DFT results

| Crystal | Symmetry | Functional | Density [g/cm^3] | Mean nearest-neighbour distance [Å] | Lattice parameter a [Å] | Length of lattice vector c [Å] | Mean distance d_avg of the 4 nearest atoms from the Sb site [Å] |
|---|---|---|---|---|---|---|---|
| trigonal AlSbO₄ | P3₁21, #152 | PBE | 3.592 | 1.789 | 5.328 | 12.00 | 1.891 |